Computed values

Q: What does HSE06 give for rhombohedral Sn₃Ge₂SiN₈ (R3m) (uniaxial strain ∥ [11̄00]: +0.5%)?
A: The a-axis lattice constant is 6.055 Å, the cell parameter along the c axis is 14.75 Å, the mass density is 6.845 g cm⁻³, the ⟨dNN⟩ is 1.925 Å, the shortest Si–neighbor distance in the first coordination shell is 1.781 Å and the longest Si bond length in the first coordination shell is 1.852 Å.

Task: estimate the PBEsol result for orthorhombic Cu₂SrO₃ (Pmmn) (P = 10 GPa).
Answer: a-axis lattice constant 3.860 Å, cell length b 11.33 Å, cell parameter along the c axis 3.262 Å, mass density 6.114 g cm⁻³, ⟨dNN⟩ 1.975 Å and shortest Sr–neighbor distance in the first coordination shell 2.526 Å

Task: estimate the PBEsol result for orthorhombic NiPdFe₃Mn₃ (Cmcm).
Answer: a-axis lattice constant 8.038 Å, cell length b 8.086 Å, cell parameter along the c axis 5.834 Å, mass density 8.714 g cm⁻³, ⟨dNN⟩ 2.457 Å and shortest Ni–neighbor distance in the first coordination shell 2.425 Å

Task: estimate the r2SCAN result for rhombohedral NiNb₇ (R3̄m) (uniaxial strain ∥ [112̄0]: -1%).
Answer: a-axis lattice constant 9.242 Å, cell parameter along the c axis 11.15 Å, mass density 8.622 g cm⁻³, ⟨dNN⟩ 2.753 Å, shortest Nb–neighbor distance in the first coordination shell 2.697 Å and longest Nb bond length in the first coordination shell 3.280 Å